Computed values

When ThAu2Si2 (thorium gold silicide) [No. 139] is calculated with HSE06 (remark: doubtful: it includes the strain energy of another functional's geometry), the formation energy per atom is -0.60 eV atom⁻¹.
We ran revTPSS on the (100) surface of MgLiBN2 [No. 119] (15.1 Å thin film) and found that its electron affinity χ is 2.01 eV.
We ran PBEsol+SOC on intermetallic Y3Co2Zn [No. 123] and found that its theoretical band-gap energy is 0.00 eV.
We ran HSE06+D3 on a two-dimensional structure of SbS2 [No. 12] (1L nanosheet) and found that its ionization energy is 5.83 eV.
When SrSn2As2 (strontium tin arsenide) [No. 166] is calculated with PET-MAD-S 1.6 (machine-learned potential), the formation energy per atom is -0.62 eV atom⁻¹.
When a neutral vacant Br site in a sheet of Ac2SiBr2 (35 atoms per supercell, pure elements as reference) is calculated with HSE06 (remark: doubtful: it includes the strain energy of another functional's geometry), the defect formation energy is 3.66 eV.
We ran r2SCAN on W substituting for Mo (site 2 of 3) in TiNbMo6 [P4/mmm] (1 in 24) and found that its near-Fermi-level density of states (DOS, window half-width ≈ 0.4 eV) is 0.624 states/eV per atom.
When a neutral vacant Mg site (site 2 of 2) in Mg2AlBiO6 (magnesium aluminum bismuth oxide) [No. 146] (40 atoms per supercell, pure elements as reference) is calculated with r2SCAN+rVV10, the defect formation energy is 9.50 eV.
We ran LDA on Sr5N2Se2 [C2/m] and found that its mean atomic volume is 24.8 Å^3/atom.
When a Cd dopant on a Mg site in intermetallic MgTiGa2 [No. 123] (1/8 substitution) is calculated with PBEsol, the near-Fermi-level density of states (DOS, window half-width ≈ 0.4 eV) is 0.416 states/eV per atom.
We ran MS-B86bl on a Ta dopant on a Hf site (13-fold site) in Hf3Te2 (hafnium telluride) [No. 139] (1/15 substitution) and found that its near-Fermi-level density of states (DOS, window half-width ≈ 0.4 eV) is 0.552 states/eV per atom.
We ran PBEsol+DMFT on the (100) surface of BaSrRhO3 (barium strontium rhodium oxide) [No. 12] (13.0 Å thin film) and found that its largest lasting magnetic moment of any d shell in the paramagnetic regime is 0.445 μ_B, its largest instantaneous d-shell moment m_inst is 1.265 μ_B and its quasiparticle mass enhancement 1/Z is 1.722.
We ran MACE-MPA-0 (machine-learned potential) on TiRu2Ni2Al3 [Amm2] and found that its incompressibility is 187 GPa.
We ran BEEF-vdW on MgCdS2 [Pmc21] and found that its theoretical lowest direct band-gap energy E_dir is 2.351 eV.
We ran r2SCAN on Cs2NiCl5 (cesium nickel chloride) [No. 107] and found that its modulus of rigidity (Hill average) is 6.21 GPa, its Young's modulus (Voigt–Reuss–Hill average) is 15.96 GPa, its C11 is 18.52 GPa, its C12 is 7.23 GPa, its C13 is 10.03 GPa and its C33 is 20.04 GPa.
When Zn3NiO4 (zinc nickel oxide) [No. 65] is calculated with LDA (remark: not the ground state), the highest spin moment of any atom is 1.491 μ_B.
We ran HSE12s on Ta3B2 [P4/mbm] and found that its near-Fermi-level density of states (DOS, window half-width ≈ 0.2 eV) is 0.226 states/eV per atom.
When the (010) surface of InAl2AsSb2 [Imm2] (6.5 Å film) is calculated with HISS, the ionization energy is 5.72 eV.
When Ga2GeO5 [C2/c] is calculated with r2SCANh, the theoretical band-gap energy is 4.20 eV.
We ran HISS on a Se dopant on an O site in Ba2YAuO6 (barium yttrium gold oxide) [No. 225] (1/24 substitution) and found that its theoretical maximum gap around the Fermi energy is 2.663 eV and its theoretical energy of the lowest unoccupied state relative to the highest occupied state is 2.663 eV.
When a neutral Pd-on-Mg antisite defect in intermetallic MgPd4In3 [No. 139] (32 atoms per supercell, pure elements as reference) is calculated with MACE-MPA-0 (machine-learned potential), the defect formation energy is 0.85 eV.
We ran MACE-MPA-0 (machine-learned potential) on a Zn dopant on a Si site (site 1 of 2) in Nb2IrPdSi2 (niobium iridium palladium silicide) [No. 26] (1/8 substitution) and found that its substitution energy is 1.74 eV.
We ran PET-OMAD-S (machine-learned potential) on a neutral vacant Pt site in PtY4Se2S [No. 10] (32 atoms per supercell, pure elements as reference) and found that its defect formation energy is 2.33 eV.
When an In dopant on a Zn site in wurtzstannite CZTS (1/4 substitution) is calculated with HSE06, the theoretical energy of the lowest unoccupied state relative to the highest occupied state is 0.000 eV.